Computed values

r2SCAN+rVV10 gives a freestanding (100)-oriented Hf0.5Zr0.5O2 thin film 7 cation layers thick, cut from the ferroelectric orthorhombic Pca2_1 phase (P ∥ c, alternating Hf/Zr planes, unpassivated) (remark: this method missed its lab check) an interlayer relaxation between cation layers 1 and 2 relative to the bulk (numbered from the positive polar surface) of 1.1 %, an interlayer relaxation between cation layers 2 and 3 relative to the bulk (numbered from the positive polar surface) of 0.8 %, an interlayer relaxation between cation layers 3 and 4 relative to the bulk (numbered from the positive polar surface) of 0.5 %, an interlayer relaxation between cation layers 4 and 5 relative to the bulk (numbered from the positive polar surface) of 0.5 %, an interlayer relaxation between cation layers 5 and 6 relative to the bulk (numbered from the positive polar surface) of 0.9 % and an interlayer relaxation between cation layers 6 and 7 relative to the bulk (numbered from the positive polar surface) of 1.6 %.
r2SCAN+rVV10 predicts that a freestanding (001)-oriented HfO2 thin film 12 cation layers thick, cut from the ferroelectric orthorhombic Pca2_1 phase (polarization along c, 1 OH⁻ adsorbed on the positive surface and 1 H⁺ on the negative surface per 26 Å² cell) (remark: not checked against measurements) has an interlayer relaxation between cation layers 1 and 2 relative to the bulk (numbered from the positive polar surface) of -4.0 %, an interlayer relaxation between cation layers 2 and 3 relative to the bulk (numbered from the positive polar surface) of -0.6 %, an interlayer relaxation between cation layers 3 and 4 relative to the bulk (numbered from the positive polar surface) of -0.5 %, an interlayer relaxation between cation layers 4 and 5 relative to the bulk (numbered from the positive polar surface) of -0.3 %, an interlayer relaxation between cation layers 5 and 6 relative to the bulk (numbered from the positive polar surface) of -0.3 % and an interlayer relaxation between cation layers 6 and 7 relative to the bulk (numbered from the positive polar surface) of -0.3 %.
r2SCAN+rVV10 predicts that a free-standing (101) film of 4 cation layers cut from tetragonal (P42/nmc) ZrO2 (indexed on a 3.6 × 3.6 × 5.2 Å cell, bare) (remark: this method missed its lab check) has a bulk-referenced out-of-plane strain between cation planes 1 and 2 (labeled from the surface, two-face average) of -1.9 % and a bulk-referenced out-of-plane strain between cation planes 2 and 3 (labeled from the surface, two-face average) of -0.4 %.